Si(110) with a monolayer of H (one on each outermost Si atom), etch step (*Si)(*SiH)2SiF + H2O(g) → (*Si)(*SiH)SiF(OH) + *SiH2 (H2O breaking the Si-Si chain bond), 1.25 nm² surface cell; HSE06-D3(BJ)//r2SCAN+rVV10 with a CCSD(T) cluster correction (remark: r2SCAN+rVV10 missed its lab check on barriers); activation energy E<sub>a</sub> with respect to the adsorbed reactant state: 2.13 eV; ΔE<sub>TS</sub> vs. isolated reactants: 1.94 eV; reverse activation energy: 1.92 eV
hydroxylated (101) surface of α-cristobalite SiO<sub>2</sub>, 4.9 OH nm⁻², all single silanols, reaction Zn-O-H* + HfCl4 → Zn-O-HfCl3* + HCl (next cycle's ligand exchange; following O-H* + ZnMe2 → O-ZnMe* + CH4 and then O-ZnMe* + H2O → O-Zn(OH)* + CH4; the grafted Zn is bonded to one O and one OH of the surface), 1.63 nm² surface cell; rev-vdW-DF2//r2SCAN+rVV10 (remark: r2SCAN+rVV10 missed its lab check on barriers); energy barrier measured from the adsorbed state: 1.24 eV; energy of the transition state above the separated reactants: -0.44 eV; energy barrier of the reverse surface reaction, from adsorbed products: 0.08 eV; effective energy barrier including the desorption step (largest climb from any state to any later state): 1.46 eV
stepped silicon (001)-(2×1) surface, rebonded SB edge structure, all other surface sites capped by H, reaction Si2H6(g) → SiH3* + SiH3* (dissociative adsorption) at two neighbouring rebonded atoms at a step's foot (bare Ge and bare Ge), 4.73 nm² surface cell; r2SCAN+rVV10 (remark: this method missed its lab check on barriers); energy barrier measured from the adsorbed state: 0.29 eV; energy of the transition state above the separated reactants: -0.15 eV; reverse activation energy: 2.20 eV; overall energy barrier (largest rise from any state to a later one): 0.29 eV